- MgTi2Pt2 in Immm, #71: PBEsol compression modulus 154 GPa